Simulation summary

According to r²SCAN+rVV10, CuCo2Ge2 in P2/c has an electronic density of states near the Fermi level (within about 0.4 eV) of 0.457 states/eV per atom, a degree of spin polarisation around E$_{F}$ of -4.15 % and a largest on-site spin moment of 0.765 Bohr magnetons.

At the PBEsol level, an arsenic-for-antimony substitution (AsSb) in Fe$_{4}$CaSb$_{12}$ skutterudite (substitution level 1/24) shows an electronic density of states near the Fermi level (within about 0.4 eV) of 0.708 states/eV per atom, a degree of spin polarisation around E$_{F}$ of -43.36 %, a total spin moment per cell of 3.896 Bohr magnetons and a largest on-site spin moment of 0.586 Bohr magnetons.

According to PBEsol, Pt$_{2}$Si in P31m has an electronic density of states near the Fermi level (within about 0.4 eV) of 0.195 states/eV per atom.

At the rVV10 level, a neutral missing sulfur atom (VS) (site 5 of 5) in Pt$_{4}$S$_{5}$Te$_{3}$ in Pm (24-atom supercell) shows an electronic density of states near the Fermi level (within about 0.4 eV) of 0.350 states/eV per atom.

At the PBEsol level, Nb$_{5}$SrO$_{8}$ in P4/m shows an electronic density of states near the Fermi level (within about 0.4 eV) of 0.204 states/eV per atom.

At the PBEsol level, a neutral Ca interstitial in Ca2CoPt3Si4 in P-4m2 (30-atom cell) shows an electronic density of states near the Fermi level (within about 0.4 eV) of 0.442 states/eV per atom, a degree of spin polarisation around E$_{F}$ of 0.69 % and a largest on-site spin moment of 0.201 Bohr magnetons.

At the r2SCAN level, an aluminum-for-cobalt substitution (AlCo) (next to 6 Co, 5 Ni and 1 Pd) in Ni$_{4}$PdCo$_{3}$ in Pm (substitution level 1/12) shows an electronic density of states near the Fermi level (within about 0.4 eV) of 0.946 states/eV per atom, a degree of spin polarisation around E$_{F}$ of -67.99 %, a total spin moment per cell of 32.57 Bohr magnetons and a largest on-site spin moment of 2.021 Bohr magnetons.

According to WC, Sc$_{4}$Mg$_{5}$ in I4/mmm has an electronic density of states near the Fermi level (within about 0.4 eV) of 1.014 states/eV per atom.